Within HSE06, Bi3Ni2CoO8 (space group Pmc21) is found to have a largest atom-resolved magnetic moment of 2.80 Bohr magnetons, a μ_0M_s of 0.00 T and a ferromagnetic stabilization energy relative to the lowest competing magnetic order of -105 meV per magnetic atom.

Within r2SCAN+U, the calcium vanadium oxide CaV4O9 (space group #85) (remark: the magnetic order is undecided) is found to have a largest atom-resolved magnetic moment of 0.70 Bohr magnetons, a μ_0M_s of 0.00 T and a ferromagnetic stabilization energy relative to the lowest competing magnetic order of -3 meV per magnetic atom.

Within r2SCAN, the Y-Ru-Al compound Y3Ru4Al12 (space group #194) (remark: the magnetic order is undecided) is found to have a largest atom-resolved magnetic moment of 0.06 Bohr magnetons, a μ_0M_s of 0.03 T and a Fermi-level spin polarization magnitude of 4 %.

Fe9Si13O29(OH)9N (space group #1) was studied in r2SCAN+U+rVV10 (remark: the magnetic order is undecided), where its largest atom-resolved magnetic moment equals 3.46 Bohr magnetons, its μ_0M_s equals 0.49 T and its ferromagnetic stabilization energy relative to the lowest competing magnetic order equals 0.0 meV per magnetic atom.

Mn3Co3Ga2 (space group Pmmm) was studied in r2SCAN (remark: the magnetic order is undecided), where its largest atom-resolved magnetic moment equals 3.58 Bohr magnetons, its μ_0M_s equals 1.75 T, its Fermi-level spin polarization magnitude equals 22 % and its ferromagnetic stabilization energy relative to the lowest competing magnetic order equals 2 meV per magnetic atom.

Within r2SCAN+U, the copper indium tungsten oxide CuIn11W12O48 (space group #69) (remark: the magnetic order is undecided) is found to have a largest atom-resolved magnetic moment of 0.45 Bohr magnetons, a μ_0M_s of 0.13 T and a ferromagnetic stabilization energy relative to the lowest competing magnetic order of -1 meV per magnetic atom.

Ta2WO3 (space group P4/mmm) was studied in r2SCAN, where its largest atom-resolved magnetic moment equals 0.31 Bohr magnetons, its μ_0M_s equals 0.00 T, its Fermi-level spin polarization magnitude equals 0.00 % and its ferromagnetic stabilization energy relative to the lowest competing magnetic order equals -9.9 meV per magnetic atom.

Within r2SCAN, Ba2Ti3TaAs4O2 (space group #51) is found to have a largest atom-resolved magnetic moment of 0.48 Bohr magnetons, a μ_0M_s of 0.00 T, a Fermi-level spin polarization magnitude of 0.00 % and a ferromagnetic stabilization energy relative to the lowest competing magnetic order of -21 meV per magnetic atom.

Y3C (space group C2/m) was studied in r2SCAN+D4, where its largest atom-resolved magnetic moment equals 0.11 Bohr magnetons and its Fermi-level spin polarization magnitude equals 56 %.

alpha-MnAs (space group #194) was studied in r2SCAN, where its largest atom-resolved magnetic moment equals 3.73 Bohr magnetons, its μ_0M_s equals 1.23 T, its Fermi-level spin polarization magnitude equals 7 % and its ferromagnetic stabilization energy relative to the lowest competing magnetic order equals 74 meV per magnetic atom. In experiments on it, the ordered moment is 3.5 μB (NiAs type, powder, for Mn, 130 K, magnetic form factor extrapolated to zero scattering vector, neutron diffraction) and the saturation magnetisation is 1.09 T (0 K).

Within r2SCAN+rVV10, the Ce-Ni compound CeNi3 (space group #166) (remark: the magnetic order is undecided) is found to have a largest atom-resolved magnetic moment of 0.16 Bohr magnetons, a μ_0M_s of 0.02 T, a Fermi-level spin polarization magnitude of 17 % and a ferromagnetic stabilization energy relative to the lowest competing magnetic order of 0.0 meV per magnetic atom.

Within r2SCAN, the Co-Ni compound CoNi2 (space group #194) is found to have a largest atom-resolved magnetic moment of 2.02 Bohr magnetons, a μ_0M_s of 1.24 T, a Fermi-level spin polarization magnitude of 75 % and a ferromagnetic stabilization energy relative to the lowest competing magnetic order of 16 meV per magnetic atom.

Within r2SCAN, the Ni-Pd-Pt compound Ni2Pd3Pt5 (space group #123) is found to have a largest atom-resolved magnetic moment of 1.05 Bohr magnetons, a μ_0M_s of 0.40 T, a Fermi-level spin polarization magnitude of 56 % and a ferromagnetic stabilization energy relative to the lowest competing magnetic order of 42 meV per magnetic atom.

Within r2SCAN, FeAs3 (space group C2/c) is found to have a largest atom-resolved magnetic moment of 0.50 Bohr magnetons, a μ_0M_s of 0.00 T and a ferromagnetic stabilization energy relative to the lowest competing magnetic order of -3 meV per magnetic atom.

Within r2SCAN+rVV10, the manganese selenide MnSe (space group #186) is found to have a largest atom-resolved magnetic moment of 4.24 Bohr magnetons, a μ_0M_s of 0.00 T and a ferromagnetic stabilization energy relative to the lowest competing magnetic order of -133 meV per magnetic atom.

the calcium copper manganese oxide CaCuMnO4 (space group #26) was studied in r2SCAN+U, where its largest atom-resolved magnetic moment equals 2.73 Bohr magnetons, its μ_0M_s equals 0.32 T and its ferromagnetic stabilization energy relative to the lowest competing magnetic order equals -37 meV per magnetic atom.

Within r2SCAN+U, LiNd3CuSn(SO4)4(TeO3)4 (space group #1) (remark: 4f moments left out; the magnetic order is undecided) is found to have a largest atom-resolved magnetic moment of 0.73 Bohr magnetons, a μ_0M_s of 0.02 T and a ferromagnetic stabilization energy relative to the lowest competing magnetic order of 0.0 meV per magnetic atom.

Within r2SCAN, Zr24SbO47 (space group #1) (remark: the magnetic order is undecided) is found to have a largest atom-resolved magnetic moment of 0.23 Bohr magnetons and a μ_0M_s of 0.01 T.

Within r2SCAN, Mn5OsN2 (space group Cmmm) (remark: the magnetic order is undecided) is found to have a largest atom-resolved magnetic moment of 3.31 Bohr magnetons, a μ_0M_s of 0.46 T, a Fermi-level spin polarization magnitude of 21 % and a ferromagnetic stabilization energy relative to the lowest competing magnetic order of -243 meV per magnetic atom.

the lead nickel oxide PbNiO3 (space group #148) was studied in HSE06 (remark: the magnetic order is undecided), where its largest atom-resolved magnetic moment equals 1.72 Bohr magnetons, its μ_0M_s equals 0.00 T and its ferromagnetic stabilization energy relative to the lowest competing magnetic order equals 0.0 meV per magnetic atom.

Within r2SCAN, the scandium titanium germanide Sc3Ti2Ge3 (space group #62) is found to have a largest atom-resolved magnetic moment of 0.89 Bohr magnetons, a μ_0M_s of 0.20 T, a Fermi-level spin polarization magnitude of 32 % and a ferromagnetic stabilization energy relative to the lowest competing magnetic order of 23 meV per magnetic atom.

Co21Ge2B6 (space group #225) was studied in r2SCAN, where its largest atom-resolved magnetic moment equals 2.09 Bohr magnetons, its μ_0M_s equals 1.03 T, its Fermi-level spin polarization magnitude equals 48 % and its ferromagnetic stabilization energy relative to the lowest competing magnetic order equals 26 meV per magnetic atom. When Co21Ge2B6 (Fm-3m) is measured, the saturation moment per atom is 0.406 μB (Cr23C6 type).

Within r2SCAN, the cobalt nickel beryllium silicide CoNiBeSi (space group #216) is found to have a largest atom-resolved magnetic moment of 0.98 Bohr magnetons, a μ_0M_s of 0.37 T, a Fermi-level spin polarization magnitude of 44 % and a ferromagnetic stabilization energy relative to the lowest competing magnetic order of 67 meV per magnetic atom.

Fe2AlGeSi (space group Pmma) was studied in r2SCAN, where its largest atom-resolved magnetic moment equals 0.90 Bohr magnetons, its μ_0M_s equals 0.00 T, its Fermi-level spin polarization magnitude equals 0.00 % and its ferromagnetic stabilization energy relative to the lowest competing magnetic order equals -7 meV per magnetic atom.